Simulation summary

Within LAK on r2SCAN geometries, an O atom (bonded to 3 In and 1 Zn at 1.95 to 2.21 Å) in a-InGaZnO4 model prepared by cooling at 3 K/ps (pristine, quenched model 5) (remark: such values missed their lab check; a learned potential made the glass) is found to have an electric quadrupole coupling constant C_Q of the O-17 nucleus of -1.73 MHz.